{"formula": "reaction cyclo[CH2CH2CHCHCH2CHCHCH]* → cyclo[CH2CHCHCH2CHCHCHCH]* + H* on Al/Cu-terminated θ-CuAl2(101)", "xc": "rev-vdW-DF2", "C-H bond length in the transition state (breaking bond) [Å]": 1.75, "TS imaginary mode frequency with a frozen slab (absolute value) [cm^-1]": 710, "transition-state net Bader charge of the adsorbate [e]": -0.82, "ZPE difference between transition state and initial state [eV]": -0.20}
{"formula": "Zn-substituted perovskite BaTiO3 (1 Zn on Ba sites per 8 formula units)", "case": "P4mm phase, no external stress", "xc": "r2SCAN+rVV10", "remark": "not checked against measurements", "largest O displacement magnitude u_max from ideal positions [Å]": 0.09}
{"formula": "reaction Sc(Me-amd)Cp2* → Sc(CH3NC(CH3)NCH2)Cp2* + H* on Al/Sc-terminated Al3Sc(111) precovered with 2.0 Me-amd per nm²", "case": "2.03 nm² cell, Me-amd: N,N'-dimethylacetamidinate", "xc": "harmonic transition-state theory on RPBE//rev-vdW-DF2", "remark": "may be too fast, as any rise to the separated fragments isn't counted; the reactant is unbound in this method, so this means little", "200 °C forward rate constant, log10(k/s⁻¹)": 1.1, "300 °C forward rate constant, log10(k/s⁻¹)": 3.0, "400 °C forward rate constant, log10(k/s⁻¹)": 4.4}
{"formula": "fluorinated monoclinic HfO2(-111) at a coverage of 18.3 F nm⁻²", "case": "one impact of a neutral 50 eV Xe atom, perpendicular incidence, target point 0.1 Å from the highest Hf, line 0.54 Å from F lying 1.8 Å above the top and 0.10 Å from Hf lying at the top, substrate at 0 K", "xc": "r2SCAN+rVV10 on r2SCAN geometries", "remark": "not checked against measurements; a longer run might end differently; one trajectory, not a mean; too near zero to tell its sign", "reaction energy for initial slab + free projectile → relaxed slab + outgoing species at rest [eV]": 1.59}
{"formula": "saddle-point configuration for an inward O hop at the Al-terminated RuAl(100) surface", "case": "most weakly bound O adatom at a coverage of 5.6 atoms/nm² (4 per cell), the rest remaining adsorbed, between its most stable surface site and its most stable subsurface site within 2.15 Å of the surface", "xc": "rev-vdW-DF2", "remark": "rough, as the saddle is mainly a motion of other atoms; the saddle leads to a state with another adatom moved", "frequency ν of the softer of the two O vibrations perpendicular to the diffusion path, host held fixed [cm^-1]": 562, "higher frequency of the two O modes orthogonal to the reaction coordinate in a rigid host [cm^-1]": 728}
{"formula": "GaN(10-10) with 1 ML NH2 atop surface Ga and 1 ML H atop surface N (one per site)", "case": "band of the bend of NH bonded to three Ga (the lower in wavenumber of 2 such; one mode per cell) at the reacting site before the step N-H* + HfCl4 → N-HfCl3* + HCl, simulation cell of 1.0 nm²", "xc": "DFT-PBEsol", "harmonic vibrational frequency [cm^-1]": 978}
{"formula": "Se-site-doped 2H-WSe2 (P63/mmc) with an atomic ratio Br/(Se + Br) of 1.56% (5.0×10²⁰ cm⁻³)", "case": "layered bulk, neutral dopants in a periodic supercell, undoped r2SCAN+rVV10 lattice parameters, without SOC", "xc": "LAK on r2SCAN+rVV10 geometries", "remark": "not checked against measurements", "net magnetic moment per dopant [μB]": 0.47, "local magnetic moment of Br [μB]": 0.01, "magnetization on the sites adjacent to Br [μB]": 0.34}
{"formula": "amorphous In-Ga-Zn oxide (In:Ga:Zn = 1:1:4)", "case": "O atom (of those within 4 Å) whose 1s level changes most at an O vacancy (charge +2)", "xc": "r2SCAN with a full core hole", "remark": "such values missed their lab check; a learned potential made the glass; some sites include a lasting rearrangement of the glass", "1σ width of the distribution of O K-edge absorption centroid shifts over 24 sites [eV]": 0.26, "shift of the intensity-weighted mean energy of the oxygen K-edge absorption from the same atom's defect-free value, averaged across the 4 sites where the absorber is bound to 1 Ga and 3 Zn [eV]": -0.26, "ΔE_centroid(O K-edge), defect minus pristine at the same atom, mean of 5 sites bonded to 1 In, 1 Ga and 1 Zn [eV]": -0.01, "shift of the O K-edge absorption centroid relative to the same atom without the defect, mean over the 4 sites bonded to 4 Zn [eV]": -0.03}
{"formula": "4H-silicon carbide", "case": "complex formed by a S-on-C substitution and a Si vacancy, 4H polytype, charge +1, spin 3/2, on the hexagonal site of Si and the quasi-cubic site of C, about Cs symmetry, nucleus: C with 4 Si at 1.88 to 1.90 Å, 2.91 Å from the atom with the most spin, mean of 2 alike", "xc": "r2SCAN on HSE06 geometries", "remark": "a state with opposed spins is lower; the ground state is unsure; in a test radical the isotropic part was over 25% off the all-electron value", "A_iso(¹³C) [MHz]": 7.11, "¹³C anisotropic hyperfine parameter b (A∥ = a + 2b) [MHz]": 1.56}
{"formula": "Nb4N3", "sg": "I4/mmm", "case": "interstitial Mn", "xc": "optB86b-vdW on r2SCAN geometries", "remark": "not checked against measurements", "heat of solution of Mn from bulk manganese [eV]": 3.78}
{"formula": "Mo (molybdenum)", "sg": "Im-3m, cubic", "case": "(100) cleavage through a layer of substitutional P on Mo sites, P areal density 2.52 nm⁻², i.e. 1 per 4 in-plane primitive cells, uncharged cell, interlayer spacing 1.58 Å at the cut", "xc": "RPBE on rescaled r2SCAN geometries", "remark": "not checked against measurements; may be of another magnetic state", "relaxed work of separation W_sep (both surfaces combined) [J/m^2]": 5.14}
{"formula": "α-cristobalite SiO2(101) surface with 4.9 single silanol groups per nm²", "case": "C atom (in C3H9ClSbSeSi; bonded to 3 H and Si; one of 3 alike) of the adsorbed product of the step O-SbCl2* + Se(SiMe3)2 → O-SbCl(Se(SiMe3))* + SiMe3Cl (earlier: SbCl3 binds at O-H and loses Cl as HCl), adsorption density 0.61 nm⁻²", "xc": "HSE06 ΔSCF on r2SCAN+rVV10 geometries", "remark": "its lab check passed, but had no case like this; the product may have lower forms; less sure, as electrons probably drifted into a level that the hole pulls down", "C 1s core ionization energy (relative to the vacuum level of the surface with no adsorbate, calibrated using one experimental peak) [eV]": 289.49}
{"formula": "a-Si3N4 surface at coverages of 4.3 nm⁻² for NH2 and 4.3 nm⁻² for NH", "case": "etch step (*N)2Si(OH)2 + H2O(g) → (*N)Si(OH)3 + *NH (H2O breaking the Si-N back bond; once the site has reacted with 1 H2O), reacting Si: initial d(Si-O) = 1.65, 1.66 Å, d(Si-N) = 1.74, 1.74 Å, 1.74 Å bond broken, 1.16 nm² supercell", "xc": "r2SCAN+rVV10", "remark": "one patch of a glass that a learned potential made; one site of one small amorphous model; the surface is metastable, as it has a lower form", "ZPE correction to E_a (adsorbed state → TS) [eV]": -0.05, "zero-point vibrational energy (ZPVE) contribution to the transition state energy relative to isolated reactants [eV]": 0.05, "ΔZPE_ads (before reaction) [eV]": 0.1}
{"formula": "solid tungsten formation via WCl5(g) + 5/2 SiH4(g) → W(s) + 5/2 SiCl2(g) + 5 H2(g)", "xc": "rev-vdW-DF2", "remark": "this method missed its lab check, putting depositions too far uphill", "reaction energy from total electronic energies [eV]": 0.21, "reaction Gibbs energy at 200 °C with all gaseous species at partial pressures of 1 bar [eV]": -2.49, "reaction Gibbs energy at 300 °C with all gaseous species at partial pressures of 1 bar [eV]": -3.00, "reaction Gibbs energy at 400 °C with all gaseous species at partial pressures of 1 bar [eV]": -3.51}
{"formula": "amorphous In-Ga-O with In:Ga = 1:5", "case": "Ga atom (neighbours O at 1.81, 1.89 and 1.89 Å; H at 1.59 Å; nearest metal Ga at 3.12 Å; 1.59 Å from the defect) at an O vacancy holding one H (charge +1; as H on metal; the missing O was bonded to 3 Ga; nearest metals Ga at 1.8 Å, Ga at 1.9 Å, Ga at 2.2 Å, Ga at 3.6 Å and Ga at 3.8 Å)", "xc": "DFT-r2SCAN", "remark": "such values missed their lab check; a learned potential made the glass", "⁷¹Ga quadrupolar coupling constant C_Q [MHz]": -15.1, "electric field gradient asymmetry parameter": 0.24}
{"formula": "glassy HfAl2O5", "case": "reaction Hf-O + HCl → Hf-Cl + H-O of one molecule with one Hf-O bond, at one 3.89 Å bond picked for a low transition state and for a low product, with the attacked Hf bonded to 6 O, and the leaving O to 1 Al and 2 Hf at angles of 64°, 67° and 134° to the bond", "xc": "PBE0-D3(BJ) on r2SCAN+rVV10 geometries", "remark": "a learned potential made the glass; the molecule falls apart with no barrier; the attacked bond doesn't fully break", "computed cell bandgap at the Γ point after the reaction [eV]": 6.48}
{"formula": "product complex of the gas-phase protolysis Mo((CH3)3CN)2(N(CH3)2)2 + HCOOH → Mo((CH3)3CN)2(N(CH3)2)(HCOO) + HN(CH3)2", "case": "calculated as a singlet", "xc": "PW6B95-D3(BJ)//ωB97X-D3(BJ)", "remark": "not checked against measurements", "ΔH(298 K) relative to separated reactants [kJ mol⁻¹]": -96.9}
{"formula": "In in place of one Ru atom 4.4 Å below the Ru(10-11) surface", "xc": "BEEF-vdW on rescaled rev-vdW-DF2 geometries", "remark": "the same calculation in rev-vdW-DF2 missed its lab check on pure metals", "formation energy of substitutional In at the Ru site relative to InH3(g) − 3/2 H2(g) and Ru(s) [eV]": -0.98}
{"formula": "chd* → cyclo[CH2CHCHCHCHCH]* + H* on the (111) facet of Ir precovered with 2.9 PF3 per square nanometre", "case": "1.03 nm² cell, chd: 1,3-cyclohexadiene", "xc": "rev-vdW-DF2", "remark": "this method missed its lab check on clean surfaces' barriers; any barrier to entering the layer is left out", "apparent activation energy relative to the gas-phase reactant [eV]": -1.73}
{"formula": "bilayer of GaSe-type GaInTe2 (Te-Ga-In-Te from the bottom) in AbbA AbbA stacking", "case": "atomic planes listed from the bottom, A/B/C for anions and a/b/c for cations", "xc": "HSE06-D3(BJ) on r2SCAN+rVV10 geometries", "remark": "not checked against measurements; sensitive to the layer spacing, which this method didn't relax", "ΔE_stack w.r.t. AbbA BccB [meV per unit cell]": 164.55}
{"formula": "otherwise clean Si0.5Ge0.5(001)-2×1, strained to the lattice of Si (−2.0%)", "case": "reaction SnH2* → SnH* + H* (decomposition of an adsorbed fragment; the group's H moves to a surface Ge atom that is bonded to its site) bridging neighbouring atoms of two dimers in one row (Si and Si), 2.36 nm² cell", "xc": "r2SCAN+rVV10", "remark": "one random arrangement of the alloy", "zero-point correction to the activation barrier [eV]": -0.06}
{"formula": "gaseous Sb(SiMe3)Cl2", "case": "name: dichloro(trimethylsilyl)antimony", "xc": "ωB97M-V//ωB97X-D3(BJ)", "Sb 5p character of the orbital vacated on vertical ionization [%]": 47, "Cl 3p character of the orbital vacated on vertical ionization [%]": 19, "Si 3p character of the orbital vacated on vertical ionization [%]": 14, "C 2p character of the orbital vacated on vertical ionization [%]": 7, "Sb 5s character of the orbital vacated on vertical ionization [%]": 5, "root-mean-square radius of the orbital emptied on vertical ionisation [Å]": 2.2}
{"formula": "aqueous-phase Hf–N bond scission by F⁻ in the model cluster HfF3-NH2 for the oxidised surface of hafnium nitride", "case": "with 3 extra explicit water molecules and 1 M etchant, route where the new group first attaches to the metal", "xc": "LC-ωPBE-D3(BJ)/SMD//B3LYP-D4", "remark": "this method missed its lab check; the metal has fewer neighbors than in many solids, so may react far more easily than its film; the metal may hold too few waters; ωB97M-V's barriers on metals are below measured ones", "Gibbs energy of activation at 25 °C taken as the largest increase from the reactants or any preceding minimum [kJ mol⁻¹]": 56.6, "log10 of the pseudo-first-order Eyring rate constant per bond in s⁻¹ at 25 °C and 1 mol/L etchant": 2.9}
{"formula": "gaseous InMe(tBu)", "case": "name: (tert-butyl)(methyl)indium", "xc": "binary-encounter-Bethe (BEB) theory on G0W0 levels//ωB97X-D3(BJ)", "remark": "not checked against measurements", "electron-impact total ionization cross section (TICS) at 8 eV [Å²]": 0.257, "electron-impact total ionization cross section (TICS) at 10 eV [Å²]": 0.986, "electron-impact total ionization cross section (TICS) at 12 eV [Å²]": 1.77, "electron-impact total ionization cross section (TICS) at 15 eV [Å²]": 3.98, "electron-impact total ionization cross section (TICS) at 20 eV [Å²]": 8.54, "electron-impact total ionization cross section (TICS) at 30 eV [Å²]": 14.8}
{"formula": "bare α-Al2O3(0001)", "case": "reaction AlMe2(OiPr) → AlMe(OiPr)* + Me* (dissociative adsorption), 1.37 nm² cell", "xc": "r2SCAN+rVV10", "remark": "charges from the smooth valence density", "net Bader charge on the gas-derived atoms with the products adsorbed [e]": 0.09}
{"formula": "InSb(110) clean surface", "case": "neutral As atom on Sb's site, surface supercell of 1.80 nm²", "xc": "rev-vdW-DF2//r2SCAN+rVV10", "remark": "r2SCAN+rVV10 missed its lab check", "ΔE_seg(L6→L1, the top layer), negative for favourable segregation [eV]": 0.13, "segregation energy from the 6th to the 2nd atomic layer, negative if favorable [eV]": -0.01, "segregation energy, 6th atomic layer → 3rd atomic layer (negative = favourable) [eV]": 0.05, "energy of the atom in the fourth layer relative to the sixth layer [eV]": 0.00}
{"formula": "a free-standing (-111) film of 6 cation layers cut from monoclinic (P21/c) HfO2", "case": "with 2 H2O taken up on each face, doped with 1 La for Hf and 1 interstitial H per 44 Å² cell, dopants in the second cation layer", "xc": "r2SCAN+rVV10", "remark": "not checked against measurements", "solution energy with chemical potentials set by H2O, hexagonal La2O3 and monoclinic HfO2 [eV per La]": 0.968}
{"formula": "In2Te3 bilayer (α-In2Se3 type) with the upper layer fourfold side down on the lower layer fourfold side up, sliding from AcBbA BcCaB to AcBbA CaAbC", "case": "atomic planes listed from the bottom, A/B/C for anions and a/b/c for cations", "xc": "rev-vdW-DF2", "remark": "not checked against measurements; a layer's own planes slip at some shifts, so it may keep its form only by symmetry", "lattice const. (fixed to the 1L value) [Å]": 4.347, "change in the potential step ΔV = V(vacuum above) − V(vacuum below) [mV]": 86.5, "out-of-plane 2D switchable polarisation (magnitude of ΔP_z/2) [pC/m]": 0.383}
{"formula": "MgSe2Zn", "sg": "P-4m2, tetragonal", "case": "Re-on-Mg substitution, chemically ordered alloy", "xc": "DFT-HSE06", "remark": "spin-orbit coupling matters here, and is left out; less sure for a partly filled d or f shell; the host's gap may be too narrow", "(2+/1+) level relative to the valence band maximum [eV]": 0.87, "(2+/1+) level's depth below the conduction band minimum [eV]": 2.07, "(1+/0) level relative to the valence band maximum [eV]": 1.69, "(1+/0) level's depth below the conduction band minimum [eV]": 1.25}
{"formula": "non-crystalline Al2O3 layer over a non-crystalline SiO2 underlayer", "case": "O atom (bonded to 3 Al at 1.75 to 1.82 Å; 3.5 Å from the defect's centre; 3.4 Å into the amorphous Al2O3 from the interface) at an O vacancy with added 2 H (charge +2; 0.4 Å into the amorphous Al2O3 from the interface) in a stack", "xc": "PBEsol ΔSCF on HSE06 geometries", "remark": "atoms' shifts narrowly missed their lab check; one small model of the interface; includes a wider rearrangement of the stack", "O 1s chemical shift from the average binding energy in the bulk-like region of the amorphous Al2O3 in the absence of the defect [eV]": 1.80, "oxygen 1s chemical shift excluding final-state screening, referred to the average photoemission line inside the amorphous Al2O3 film without the defect [eV]": 1.69, "total minus initial-state O 1s BE shift, both measured from the mean line inside the amorphous Al2O3 with the defect absent [eV]": 0.11}
{"formula": "C (carbon)", "sg": "Fd-3m, cubic", "case": "Al replacing C at the coherent twin interface with (111) twin plane, defect charge 0, associated charge carrier included, high-doping limit", "xc": "DFT-r2SCAN", "remark": "not checked against measurements", "segregation energy at the site closest to the fault plane (negative = bound) [eV]": -0.291, "minimum segregation energy among sites near the fault, negative if attractive [eV]": -0.366}
{"formula": "Si–Ge bond cleavage in SiH2(GeH3)-GeH3 (a cluster model of SiGe) by HF together with H3O⁺ in aqueous solution", "case": "associative mechanism, 3 additional explicit waters, preformed etchant complex at 1 mol/L", "xc": "PBE0-D3(BJ)/SMD//B3LYP-D4", "remark": "this method missed its lab check; no saddle was found, so a constrained structure stands in for it", "Gibbs free energy of the first transition state (Si-F bond formation and H transfer) relative to the separated reactants at 25 °C [kJ mol⁻¹]": 112.5}